Calculated properties

formula, space group, system, functional, remark, result
monoclinic ZrO₂, -, "oxygen vacancy complexed with a strontium atom occupying a zirconium lattice site, charge -1, spin 1/2, on the O site with 3 Zr at a mean 2.09 Å, about C1 symmetry, nucleus: Zr with 7 O at 2.04 to 2.29 Å, 3.53 Å from the atom with the most spin", HSE06 hybrid DFT, not checked against measurements, ⁹¹Zr quadrupole coupling constant CQ -22.4 MHz; nuclear quadrupole coupling asymmetry η 0.66
baddeleyite-type HfO₂, -, "zirconium atom occupying a hafnium lattice site complexed with a carbon atom occupying an oxygen lattice site, charge +3, spin 1/2, on the O site with 3 Hf at a mean 2.08 Å, about C1 symmetry, nucleus: Zr with 6 O at 2.01 to 2.22 Å and 1 C at 2.63 Å, part of the defect, 2.63 Å from the atom with the most spin", PBEsol on HSE06 geometries, -, ⁹¹Zr quadrupole coupling constant CQ 47.3 MHz; net spin within the atom's Voronoi cell 0.010 electrons
ZrSiO4, I41/amd, "Y on Zr's site, charge +1, spin 1, about C1 symmetry, nucleus: Zr with 8 O at 2.06 to 2.31 Å, 7.08 Å from the atom with the most spin", DD-PBE0 on HSE06 geometries, -, ⁹¹Zr quadrupole coupling constant CQ -22.3 MHz; net spin within the atom's Voronoi cell -0.014 electrons
ordered Hf₀.₅Zr₀.₅O₂, Pc, "aluminum atom occupying a hafnium lattice site complexed with an aluminum atom occupying a hafnium lattice site, polar orthorhombic phase, Hf and Zr in alternate (001) planes, charge -1, spin 1/2, about C1 symmetry, nucleus: Zr with 7 O at 2.03 to 2.33 Å, 2.22 Å from the atom with the most spin", PBEsol on HSE06 geometries, this charge is never the stable one, ⁹¹Zr quadrupole coupling constant CQ -32.1 MHz; net spin within the atom's Voronoi cell -0.006 electrons
cubic Y₂O₃, -, "zirconium atom occupying an yttrium lattice site complexed with a fluorine atom occupying an oxygen lattice site, charge +1, spin 1/2, on the Y site with 6 O at a mean 2.28 Å, about C1 symmetry, nucleus: Zr with 5 O at 2.06 to 2.25 Å, part of the defect and with the most spin", r2SCAN on HSE06 geometries, not checked against measurements, ⁹¹Zr quadrupole coupling constant CQ -81.8 MHz
α-Al₂O₃, R3̄c, "zirconium atom occupying an aluminum lattice site complexed with a fluorine atom occupying an oxygen lattice site, charge -1, spin 1/2, about C1 symmetry, nucleus: Zr with 5 O at 2.06 to 2.37 Å and 1 F at 2.11 Å, part of the defect and with the most spin", PBEsol on HSE06 geometries, not checked against measurements, ⁹¹Zr quadrupole coupling constant CQ -27.0 MHz
2H-AlN, -, "zirconium atom occupying an aluminum lattice site complexed with a hafnium atom occupying an aluminum lattice site, charge +1, spin 1/2, about C1 symmetry, nucleus: Zr with 4 N at 2.04 to 2.10 Å, part of the defect and with the most spin", r2SCAN on HSE06 geometries, not checked against measurements, ⁹¹Zr quadrupole coupling constant CQ 37.6 MHz
beta-Ga₂O₃, C2/m, "zirconium atom occupying a gallium lattice site complexed with a lithium atom occupying a gallium lattice site, charge +1, spin 1, on the Ga site with 4 O at a mean 1.84 Å and the Ga site with 6 O at a mean 2.00 Å, about C1 symmetry, nucleus: Zr with 6 O at 2.03 to 2.17 Å, part of the defect, 4.85 Å from the atom with the most spin", HSE06 hybrid DFT, "the sign means little, as η is near 1", ⁹¹Zr quadrupole coupling constant CQ -35.8 MHz; nuclear quadrupole coupling asymmetry η 0.92